Simulation summary

LAK predicts that MnP-type molybdenum monoarsenide (DFT-r2SCAN optimised structure, b_0 < a_0 < c_0) has a mean Fermi velocity of 3.75 ×10⁵ m/s.

LAK gives hcp zinc (after r2SCAN structural relaxation) a mean Fermi velocity of 16.1 ×10⁵ m/s.

DFT (r2SCAN) predicts that hexagonal Hf5CuPb3 (P63/mcm) (after r2SCAN structural relaxation) has a mean Fermi velocity of 3.37 ×10⁵ m/s.

DFT (PBEsol) gives cubic perovskite ScRh3B (after r2SCAN structural relaxation) a mean Fermi velocity of 3.37 ×10⁵ m/s.

r2SCAN + SOC predicts that B2 MgPd (after r2SCAN structural relaxation) (remark: the lattice has imaginary phonons at 295 K in one or more functionals) has a mean Fermi velocity of 9.80 ×10⁵ m/s.

DFT (PBEsol) predicts that hexagonal LuIr3B2 (P6/mmm) (after r2SCAN structural relaxation) has a mean Fermi velocity of 5.95 ×10⁵ m/s.

r2SCAN + SOC predicts that CaGa2Al2 (I4/mmm) (r2SCAN structure) has a mean Fermi velocity of 8.07 ×10⁵ m/s.

DFT (PBEsol) gives orthorhombic ZrNiSb (Pnma) (DFT-r2SCAN optimised structure, b_0 < a_0 < c_0) a mean Fermi velocity of 3.15 ×10⁵ m/s.

hybrid DFT (HSE06) gives tetragonal BaAl2Si2 (I4/mmm) (after r2SCAN structural relaxation) a mean Fermi velocity of 6.99 ×10⁵ m/s.

r2SCAN + SOC gives tetragonal Ta3B2 (P4/mbm) (after r2SCAN structural relaxation) a mean Fermi velocity of 6.62 ×10⁵ m/s.

LAK predicts that cubic ordered Mg0.5Cd0.5Ag (Fm-3m) (after r2SCAN structural relaxation) has a mean Fermi velocity of 14.8 ×10⁵ m/s.

DFT (r2SCAN) predicts that Al2Ti (Cmmm) (r2SCAN structure, axes a < c < b) has a mean Fermi velocity of 4.96 ×10⁵ m/s.

r2SCAN + SOC gives MgIn3 (Pm-3m) (r2SCAN structure) a mean Fermi velocity of 15.0 ×10⁵ m/s.

DFT (PBEsol) gives half-Heusler MgCuBi (F-43m) (r2SCAN structure) a mean Fermi velocity of 8.21 ×10⁵ m/s.

LAK predicts that orthorhombic AuTlSb (Pna21) (r2SCAN-relaxed structure, c < a < b) (remark: without dispersion, so weakly bound layers or chains may lie too far apart) has a mean Fermi velocity of 5.17 ×10⁵ m/s.

r2SCAN + SOC gives rhombohedral ScIr3Si7 (R-3c) (after r2SCAN structural relaxation) (remark: its Fermi surface is small, so slight doping could change this greatly) a mean Fermi velocity of 3.07 ×10⁵ m/s.

DFT (PBEsol) gives FeSi-type RhSn (after r2SCAN structural relaxation) a mean Fermi velocity of 3.23 ×10⁵ m/s.

LAK predicts that tetragonal BaOs2P2 (I4/mmm) (after r2SCAN structural relaxation) has a mean Fermi velocity of 5.31 ×10⁵ m/s.

LAK gives tetragonal La2Rh2In (P4/mbm) (after r2SCAN structural relaxation) a mean Fermi velocity of 3.81 ×10⁵ m/s.

DFT (PBEsol) gives Mo2IrB2 (Pnnm) (r2SCAN structure, axes c < a < b) a mean Fermi velocity of 3.36 ×10⁵ m/s.

DFT (PBEsol) gives monoclinic Sc3OsC4 (C2/m) (structure optimized with r2SCAN, axes chosen so that a > c > b) a mean Fermi velocity of 4.21 ×10⁵ m/s.

DFT (PBEsol) predicts that orthorhombic LiSrGe2 (Pnma) (DFT-r2SCAN optimised structure, b_0 < a_0 < c_0) has a mean Fermi velocity of 5.94 ×10⁵ m/s.

DFT (r2SCAN) gives tetragonal LaIr4B4 (P42/n) (after r2SCAN structural relaxation) a mean Fermi velocity of 3.68 ×10⁵ m/s.

DFT (r2SCAN) gives monoclinic molybdenum ditelluride (P21/m) (DFT-r2SCAN optimised structure, b_0 < a_0 < c_0) (remark: without dispersion, so weakly bound layers or chains may lie too far apart) a mean Fermi velocity of 2.61 ×10⁵ m/s.

LAK gives hexagonal LaIr3B2 (P6/mmm) (after r2SCAN structural relaxation) a mean Fermi velocity of 5.49 ×10⁵ m/s.

DFT (PBEsol) gives tetragonal Pt5CdP (P4/mmm) (after r2SCAN structural relaxation) a mean Fermi velocity of 5.62 ×10⁵ m/s.

DFT (PBEsol) predicts that hexagonal La2B3Br (P-6m2) (after r2SCAN structural relaxation) has a mean Fermi velocity of 2.37 ×10⁵ m/s.

DFT (PBEsol) predicts that MgGa2 (P63/mmc) (r2SCAN structure) has a mean Fermi velocity of 9.59 ×10⁵ m/s.

LAK gives CaAuBi (P63mc) (r2SCAN structure) (remark: without dispersion, so weakly bound layers or chains may lie too far apart; its Fermi surface is small, so slight doping could change this greatly) a mean Fermi velocity of 6.21 ×10⁵ m/s.

r2SCAN + SOC gives triclinic KHg (P-1) (structure optimized with r2SCAN, axes chosen so that c > b > a) a mean Fermi velocity of 4.85 ×10⁵ m/s.

LAK predicts that Mo2SbS2 (P21/m) (r2SCAN structure, axes b < a < c) has a mean Fermi velocity of 4.13 ×10⁵ m/s.

DFT (PBEsol) predicts that RbTe6 (C2/c) (r2SCAN structure, axes b < a < c) (remark: without dispersion, so weakly bound layers or chains may lie too far apart) has a mean Fermi velocity of 12.1 ×10⁵ m/s.